compound & system & method & remark & mean I-Pt ICOHP (added I bonded to 2 Pt) [eV] & mean I-Pt bond order ICOBI (added I bonded to 2 Pt) \\
\hline
I-covered Pt(111) at a coverage of 7.5 I atoms/nm², starting from the clean surface & in-plane supercell area: 0.80 nm2 & r²SCAN+rVV10 & a rebuilt layer, which a real surface needn't reach; from a provisional projection; r2SCAN+rVV10's magnetism here may be an artefact & -2.23 & 0.40 \\